Computed values

Q: What does PBEsol give for Al1 In1 S2 Se1 (No. 9)?
A: The shear modulus (Hill average) is 13.65 GPa, the Young's modulus (Hill average) is 34.03 GPa, the highest zone-centre vibration of the computed cell is 455.3 cm⁻¹, the energy of mixing from In2S2Se and Al2S2Se in the I41md structure is -5.429 meV/atom, the Poisson's ratio (Hill average) is 0.246 and the longitudinal speed of sound in a polycrystal is 3.400 km/s.